Computed values

Within r2SCAN with semicore states, the 90 O atoms in amorphous gallium-zinc oxide (1:1 Ga:Zn) (defect-free quenched configuration #8) (remark: such values missed their lab check; a learned potential made the glass) is found to have a mean size of the quadrupole coupling C_Q of ¹⁷O (over all) of 4.21 MHz, a mean size of the quadrupole coupling C_Q of ¹⁷O (over the 53 bonded to 3 metals) of 4.99 MHz and a mean size of the quadrupole coupling C_Q of ¹⁷O (over the 35 bonded to 4 metals) of 2.93 MHz.

Within LAK on r2SCAN geometries, the 91 O atoms in amorphous In-Ga-Zn oxide (In:Ga:Zn = 2:1:2) (defect-free, quenched sample 6) (remark: such values missed their lab check; a learned potential made the glass) is found to have a mean size of the quadrupole coupling C_Q of ¹⁷O (over all) of 3.13 MHz, a mean size of the quadrupole coupling C_Q of ¹⁷O (over the 39 bonded to 3 metals) of 4.16 MHz and a mean size of the quadrupole coupling C_Q of ¹⁷O (over the 52 bonded to 4 metals) of 2.36 MHz.